{"compound": "TaPd2", "space_group": "Immm", "system": "Pb on the Ta site, sublattice concentration 1/9", "method": "PBEsol", "density of states within about 0.4 eV of the Fermi level [states/eV per atom]": 0.603}
{"compound": "Y3Se2", "space_group": "R-3m", "system": "neutral Y vacancy (3-fold site), 35-site supercell", "method": "rMS-RPBEl", "density of states within about 0.4 eV of the Fermi level [states/eV per atom]": 0.706}
{"compound": "L11 PdAg", "space_group": "R-3m", "system": "neutral Ag vacancy, 32-atom cell", "method": "HSE06", "density of states within about 0.4 eV of the Fermi level [states/eV per atom]": 0.346}
{"compound": "FeIr2", "space_group": "P21/m", "system": "neutral H in an interstitial position, 24-site supercell", "method": "r²SCAN", "density of states within about 0.4 eV of the Fermi level [states/eV per atom]": 0.786, "spin polarisation near the Fermi level [%]": 0.45, "net spin moment of the cell [μB]": 0.113, "largest spin moment on one atom [μB]": 2.966}